First-principles data

- Bi4Sb2Te4S5, sheet: HSEsol (remark: doubtful: it includes the strain energy of another functional's geometry) alloy formation energy referenced to the corresponding Bi4Sb2Te9 and Bi4Sb2S9 sheets 37.60 meV per atom